bare Ge(100) in the p(2×2) buckled-dimer reconstruction, surface Ge atom (bonded to 3 Ge, and to Mo of the adsorbate; 0.5 Å below the adsorbate-free surface's top heavy atom; one of 2 alike) beside reacted Mo(CO)6 (split into C5MoO5 (on Ge) and CO (on Ge)), coverage 0.78 per nm²
functional: r²SCAN on r²SCAN+rVV10 geometries
remark: other products may be lower
ground-state partial charge on Ge from Bader analysis: -0.05 e
final-state Bader charge of Ge, including the core-hole charge: -0.36 e
range (max − min) of Ge 3d5/2 shifts over like atoms in the initial-state approximation: 0.14 eV